| crystal | space group | case | theory | remark | result |
|---|---|---|---|---|---|
| Ag2HgS2Se2Si | Fmm2 | - | r2SCAN with spin–orbit coupling | The undoped crystal's own electrons and holes change the coefficient by 10 μV/K or more up to 10¹⁸ per cm³ at 600 K and up to 10¹⁹ at 900 K, and the second set's often at heavier doping and lower temperature too. Those values, of which some even have their sign reversed, hang on the gap, and on giving electrons and holes the same relaxation time. r2SCAN usually makes a gap too narrow. HSE06 gives these bands a gap of 1.08 eV | undoped Seebeck coefficient (a, 300 K) -238 μV/K; undoped Seebeck coefficient (a, 600 K) -98 μV/K; undoped Seebeck coefficient (a, 900 K) -64 μV/K; undoped Seebeck coefficient (b, 300 K) -626 μV/K; undoped Seebeck coefficient (b, 600 K) -334 μV/K; undoped Seebeck coefficient (b, 900 K) -250 μV/K |
| KMgAsO4·6H2O | Pmn21 | electrons | r2SCAN with spin–orbit coupling | - | highest power factor over relaxation time (300 K) 3.0 ×10¹⁰ W/(m K² s); highest power factor over relaxation time (600 K) 8.3 ×10¹⁰ W/(m K² s); highest power factor over relaxation time (900 K) 15 ×10¹⁰ W/(m K² s) |
| bismuth copper oxysulfide (BiCuOS) | P4/nmm | electron transport | r2SCAN with spin–orbit coupling | The undoped crystal's own electrons and holes change the coefficient by 10 μV/K or more up to 10¹⁹ per cm³ at 600 K and up to 10¹⁹ at 900 K, and the second set's often at heavier doping and lower temperature too. Those values hang on the gap, and on giving electrons and holes the same relaxation time. r2SCAN usually makes a gap too narrow. HSE06 gives these bands a gap of 0.97 eV | Seebeck coefficient at 900 K (doping 1e+18 per cm³) -155 μV/K; Seebeck coefficient at 900 K (doping 1e+19 per cm³) -188 μV/K; Seebeck coefficient at 900 K (doping 1e+20 per cm³) -186 μV/K; Seebeck coefficient at 900 K (doping 1e+21 per cm³) -105 μV/K |
| Ca4OP2 | I4/mmm | - | HSE06 | - | electronic permittivity 6.22; refractive index 2.49; birefringence 0.077; reflectance below the gap 0.183; electronic polarisability 22.9 Å³ per formula unit |